At the r2SCAN level, LaZn2Al2(103) surface (space group I4/mmm, #139) shows a surface formation energy of 1.35 J/m².
At the r2SCAN level, the (100) surface of YNi2 (space group Fd-3m) (another cut, no spin) shows a surface formation energy of 1.75 J/m².
According to r2SCAN, calcium difluoride(111) surface (space group Fm-3m, #225) has a surface formation energy of 0.49 J/m². In the lab, the (111) surface of CaF2 (Fm-3m) shows a surface energy of 0.45 J/m² ((111) face, 298 K).
According to PBE, cubic antiperovskite Ca3SnO(100) surface has a surface formation energy of 0.93 J/m².